Computed values

formula, symmetry, theory, 450 nm reflectance [%], 550 nm reflectance [%], 633 nm reflectance [%], 650 nm reflectance [%]
Hf3NiCu2, Cmmm, r2SCAN meta-GGA, 44, 48, 51, 52